Calculated properties

When (CH₃)₂NNH₂ adsorbed on the Mo(110) surface with 2.3 preadsorbed acetylacetonate ligands per nm² (1.75 nm² cell, acac: acetylacetonate) is calculated with optB88-vdW//rev-vdW-DF2 (remark: the same calculation in rev-vdW-DF2 missed its lab check on clean surfaces; the layer has a lower arrangement that the search missed), the adsorption energy, with more negative values meaning stronger binding is -1.19 eV.